Simulation summary

| Compound | Space group | Functional | Calculated band gap [eV] |
|---|---|---|---|
| monoclinic CaLaAgSe3 | No. 11 | DFT (r2SCAN) | 1.44 |